formula & space group & functional & result \\
\hline
BaCdP & C2/m & r²SCAN+rVV10 & electron effective mass along the b axis 0.23 m_e; electron effective mass along an axis tilted 2 degrees from [10−1] 0.32 m_e; electron effective mass along an axis tilted 26 degrees from [101] 1.3 m_e \\
CuIn2Mg & Cmcm & r2SCAN meta-GGA & average QTAIM atomic volume of Mg 7.9 Å3; average QTAIM atomic volume of Cu 20.7 Å3; average QTAIM atomic volume of In 25.9 Å3 \\